We ran r2SCAN+rVV10 on the ligand transfer F* + AlCl(CH3)2 → Cl* + AlF(CH3)2, which hands Cl to a top Al atom (originally bonded to 5 F; already with 1 Cl in place of as many F) on 5-fold site of α-AlF$_3$(01-12) (1.92 nm^2 surface supercell) (remark: this method missed its lab check on barriers; a lower path may exist; a more strongly bound state lies off this path; other bonds change too; the ligand ends on another atom; the products lie above the transition state; the saddle covers only part of the step; the saddle may be that of another motion) and found that its largest cumulative energy rise from any state to a later one on the reaction and desorption pathway is 2.17 eV.